As2 La1 Li3 (No. 164)
functional: r2SCAN meta-GGA
r2SCAN high-frequency relative permittivity: 10.75

Au1 Na1 Te1 (No. 63)
functional: r2SCAN meta-GGA
electronic part of the relative permittivity (ε_el): 6.30
min. optical phonon freq. (Γ point): -21 cm^-1
wavenumber of the highest vibrational mode at the Brillouin zone center with TO–LO splitting: 194 cm^-1

Al1 Co2 Ge2 (No. 164)
functional: r2SCAN meta-GGA
calculated density: 7.28 g cm⁻³
energy above the lowest-energy combination of other phases: 80 meV/atom
cohesion energy: 4.34 eV/atom
density of states at the Fermi energy: 0.34 per eV per atom

palladium cobalt oxide (CoPdO₂) (No. 194)
functional: r2SCAN meta-GGA
average volume per atom: 10.2 A^3/atom

Cd1 K1 Li1 O2 (No. 14)
functional: r²SCAN+rVV10
theoretical band gap E_g: 1.94 eV

LBO (LBO)
functional: r2SCAN meta-GGA
E_f: -2.59 eV/atom
experimental value: formation enthalpy -1113.7 kcal/mol for Li2B6O10 (polycrystal, 298 K, solution calorimetry)

F5 K1 Ti1 (No. 12)
functional: r2SCAN meta-GGA
E_f: -3.55 eV/atom

Cd1 Li2 Se2 (No. 115)
functional: r²SCAN+rVV10
calculated density: 4.31 g cm⁻³
energy above the lowest-energy combination of other phases: 67 meV/atom
cohesion energy: 3.07 eV/atom